First-principles data

Compound, Case, Method, Remark, Energy above the wurtzite phase [meV per formula unit]
"layered hexagonal (held flat) GaN with Sc on 25% of the cation sites, with the dopants filling adjacent basal planes in turn", "stress-free, Ga36Sc12N48 cell", r2SCAN+rVV10, not checked against measurements, 311.5
"boron-doped AlN, hexagonal BN-like polymorph with planarity enforced, 2.08% cation-site doping", "no applied stress, one SQS realization with cell contents Al47BN48", DFT-LDA, not checked against measurements, 202.5
rs-Al0.75Sc0.25N with 8.33 cation% In, "no applied stress, one SQS realization with cell contents Al32Sc12In4N48", DFT-LDA, the same calculation in r2SCAN+rVV10 missed its lab check, 122.6
zinc blende Al0.67Sc0.33N with P on 8.33% of the anion sites, "no applied stress, one SQS realization with cell contents Al32Sc16P4N44", HSE06 on r2SCAN+rVV10 geometries, not checked against measurements, 105.8
"In-doped AlN in the planar-constrained layered hexagonal phase (25% cation substitution, dopants sequentially filling neighboring (0001) planes)", "Al36In12N48 periodic cell, no epitaxial constraint, relaxed lattice", r2SCAN+rVV10, not checked against measurements, 387.1
zincblende AlN with 16.7% Sb cation substitution, "no applied stress, one SQS realization with cell contents Al40Sb8N48", r2SCAN+rVV10, not checked against measurements, 11.8
zincblende GaN with 33.3% Y cation substitution, "no applied stress, one SQS realization with cell contents Ga32Y16N48", DFT-LDA, not checked against measurements, 68.6
layered hexagonal (held flat) AlN with Ca on 8.33% of the cation sites and Ge on 8.33% of the cation sites, "stress-free, one quasi-random Al40Ca4Ge4N48 cell", r2SCAN meta-GGA, not checked against measurements, 262.2
zinc blende AlN with Ga on 83.3% of the cation sites, "stress-free, one quasi-random Ga40Al8N48 cell", r2SCAN+rVV10, not checked against measurements, 16.2
B3-type AlN with cation-site occupancies of 4.17% Zn and 2.08% Ta, "no applied stress, one SQS realization with cell contents Al45Zn2TaN48", r2SCAN meta-GGA, not checked against measurements, 57.3
rocksalt (RS) Al0.67Sc0.33N supercell with 6.25 substitutional Mg atoms per 100 cation sites and 2.08 compensating vacancies per 100 N sites, "no applied stress, one SQS realization with cell contents Al29Sc16Mg3N47", r2SCAN meta-GGA, the same calculation in r2SCAN+rVV10 missed its lab check, 100.0
rs-AlN with 37.5 cation% Sc, "no applied stress, one SQS realization with cell contents Al30Sc18N48", HSE06 on r2SCAN+rVV10 geometries, the same calculation in r2SCAN+rVV10 missed its lab check, 83.8